Within LAK, VSiC2 (space group P3m1, No. 156) is found to have a near-Fermi-level density of states (DOS, window half-width ≈ 0.4 eV) of 0.349 states/eV per atom. Ti3VWSi3 (space group P6322, No. 182) was studied in PW91 (remark: doubtful: the average over energy may be far from the value at the Fermi level itself, and can even change the other way), where its near-Fermi-level density of states (DOS, window half-width ≈ 0.4 eV) equals 0.702 states/eV per atom. Within GGA-PBE, a substitutional tellurium impurity at the phosphorus site in CsMn2P2 (space group I4/mmm, No. 139) (substitution level 1/10) is found to have a near-Fermi-level density of states (DOS, window half-width ≈ 0.4 eV) of 0.690 states/eV per atom, a spin polarization near the Fermi level of -55.25 %, a cell spin magnetic moment of 18.05 Bohr magnetons and a highest spin magnetic moment among all atomic sites of 2.007 Bohr magnetons. Within PBE+D3(BJ), AlCu (space group R-3m, No. 166) is found to have a near-Fermi-level density of states (DOS, window half-width ≈ 0.4 eV) of 0.331 states/eV per atom. A substitutional gold impurity at the ruthenium site in B2 ruthenium monoaluminide (substitution level 1/16) was studied in r²SCAN (remark: doubtful), where its near-Fermi-level density of states (DOS, window half-width ≈ 0.4 eV) equals 0.605 states/eV per atom. NbMo2SnS8 (space group P-6m2, No. 187) was studied in PBE+D3(BJ), where its near-Fermi-level density of states (DOS, window half-width ≈ 0.4 eV) equals 0.235 states/eV per atom. A substitutional titanium impurity at the hafnium site in Hf2CO (space group R-3m, No. 166) (substitution level 1/14) was studied in r²SCAN, where its near-Fermi-level density of states (DOS, window half-width ≈ 0.4 eV) equals 0.271 states/eV per atom. ZrN (zirconium mononitride) (space group P63/mmc, No. 194) (biaxially strained by +1.5% in the (0001) plane) was studied in GGA-PBEsol, where its near-Fermi-level density of states (DOS, window half-width ≈ 0.4 eV) equals 0.254 states/eV per atom. Within SCAN, ZrWSi4 (space group F222, No. 22) is found to have a near-Fermi-level density of states (DOS, window half-width ≈ 0.4 eV) of 0.287 states/eV per atom. Within WC, WMo3N4 (space group P-3m1, No. 164) is found to have a near-Fermi-level density of states (DOS, window half-width ≈ 0.4 eV) of 0.394 states/eV per atom. Within revPBE+D3, a substitutional lead impurity at the aluminum site in Ga2AlPSb2 (space group P3m1, No. 156) (substitution level 1/4) is found to have a near-Fermi-level density of states (DOS, window half-width ≈ 0.4 eV) of 0.123 states/eV per atom. Within GGA-PBE, Y3Sb2As (space group Immm, No. 71) is found to have a near-Fermi-level density of states (DOS, window half-width ≈ 0.4 eV) of 0.164 states/eV per atom, a Drude plasma energy ħω_p averaged over directions of 2.472 eV, a directionally averaged resistivity–mean free path product of 56.29 10⁻¹⁶ Ω m² and a mixing energy relative to YSb and YAs in the Fm-3m structure of 24.25 meV per atom.